Formula  Space group  Functional  ⟨dNN⟩ (W site, 6-fold coordination) [Å]
W4S5Se3  Pm  PBE+D3(BJ)  2.456
W4S7Se  Pm  PBE+D3(BJ)  2.424
WSnGe2O8  P2/m  GGA-PBEsol  2.017